Computed values

## bare monoclinic ZrO2(-111), reaction SiMe3(NMe2) → SiMe3* + NMe2* (dissociative adsorption), periodic surface cell, 1.33 nm²
r2SCAN+rVV10 results
Bader charge of the reacting Zr atom at the transition state: 2.66 e
Bader charge of the reacting O atom at the transition state: -1.48 e
Bader charge of the reacting Si atom at the transition state: 2.98 e
Bader charge of the reacting N atom at the transition state: -1.33 e